{"compound": "α-cristobalite SiO2(101) surface with 4.9 single silanol groups per nm²", "system": "band of the antisymmetric Si-O stretch of O bonded to two Si (one mode per cell) at the reacting site before the step O-SiMe3* + MoO2Cl2 → O-MoO2Cl* + SiMe3Cl (earlier: SiMe3(NMe2) binds at O-H and loses NMe2 as HNMe2), 1.6 nm² per periodic cell", "method": "r2SCAN+rVV10", "remark": "not checked against measurements", "infrared intensity (per cell, field normal to the surface) [km/mol]": 350}
{"compound": "(2×1)-reconstructed Si(100) surface with each dimer atom capped by a single H", "system": "band of the B-B stretch of BH2 bonded to B (mixed with the skeletal bend at Si bonded to B and three Si; one mode per cell) at the reacting site after the step Si-H* + B2H6 → Si-B2H5* + H2, 1.2 nm² per periodic cell", "method": "GGA-PBEsol", "remark": "not checked against measurements; the product may have lower forms", "infrared intensity (per cell, field normal to the surface) [km/mol]": 0.4}
{"compound": "hydroxylated α-Al2O3(0001), with 15.3 bridging OH per nm²", "system": "band of the bend of OH bonded to two Al (the highest in wavenumber of 3 such; one mode per cell) at the reacting site before the step O-H* + SiPh(OMe)3 → O-SiPh(OMe)2* + MeOH, 1.4 nm² cell", "method": "r2SCAN+rVV10", "remark": "not checked against measurements", "infrared intensity (per cell, field normal to the surface) [km/mol]": 2.7}
{"compound": "pristine Ru(0001) slab", "system": "band of the C-O stretch of O bonded to C and Ru (2 modes per cell) at the reacting site after the step W(CO)5* → W(CO)4* + CO* (earlier: W(CO)6 dissociates at its bond to CO), 1.0 nm² per periodic cell", "method": "rev-vdW-DF2", "remark": "not checked against measurements; the product may have lower forms", "infrared intensity (per cell, field normal to the surface) [km/mol]": 5.5}
{"compound": "amorphous InGaZnO4 surface model (OH coverage = 6.9 nm⁻²)", "system": "band of the bend of OH bonded to Ga and Mo (the higher in wavenumber of 2 such; one mode per cell) at the reacting site after the step O-H* + MoO2Cl2 → O-MoO2Cl* + HCl, 1.2 nm² per periodic cell", "method": "rev-vdW-DF2", "remark": "not checked against measurements; one small patch, and a learned potential made the glass; the product may have lower forms", "infrared intensity (per cell, field normal to the surface) [km/mol]": 13}